According to PBEsol+D3(BJ)-ATM, Al8 Hf2 Ir1 [P4/mmm, #123] has a density of states within about 0.4 eV of the Fermi level of 0.363 states/eV per atom. According to r2SCAN, the point defect As_Sn (site 3 of 4) in La2 Mg1 Sn9 [P4/mmm, #123] (1-in-18 replacement) has a density of states within about 0.4 eV of the Fermi level of 0.489 states/eV per atom. At the vdW-DF2 level, Hf3 Pb1 Zn2 [P4/mmm, #123] shows a density of states within about 0.4 eV of the Fermi level of 0.834 states/eV per atom. At the r2SCAN level, the point defect Au_Pd in Pd1 Rh7 [Fm-3m, #225] (1-in-4 replacement) shows a density of states within about 0.4 eV of the Fermi level of 1.495 states/eV per atom. According to BEEF-vdW, the point defect Au_Pt (site 2 of 3) in Pt5 Rh6 Ta1 [Cmmm, #65] (1-in-15 replacement) has a density of states within about 0.4 eV of the Fermi level of 1.171 states/eV per atom. At the AM05 level, a neutral As interstitial in AuAsTe [Pnma] (24-atom cell) shows a density of states within about 0.4 eV of the Fermi level of 0.325 states/eV per atom. At the optPBE-vdW level, La1 Pd4 Sr3 [P4/mmm, #123] shows a density of states within about 0.4 eV of the Fermi level of 0.378 states/eV per atom. At the PBEsol level, Al substituting for Zn in Cu6ZnO8 [Fm-3m] (1 in 4) shows a density of states within about 0.4 eV of the Fermi level of 0.459 states/eV per atom. At the r2SCAN level, a neutral Fe-on-Ti antisite in TiFePt2 [P4/mmm] (32-atom cell) (remark: doubtful) shows a density of states within about 0.4 eV of the Fermi level of 0.439 states/eV per atom, a spin polarisation near the Fermi level of -57.58 %, a net spin moment of the cell of 21.25 μB and a largest spin moment on one atom of 3.306 μB. At the PBEsol level, the point defect Cd_Pb in lead dioxide [Pnma, #62] (12.5% Cd-doped) shows a density of states within about 0.4 eV of the Fermi level of 0.792 states/eV per atom. According to PBEsol, magnesium plumbide [Fm-3m, #225] has a density of states within about 0.4 eV of the Fermi level of 0.150 states/eV per atom. At the rev-vdW-DF2 level, HfZr2Ti4N7 [R3m] shows a density of states within about 0.4 eV of the Fermi level of 0.393 states/eV per atom.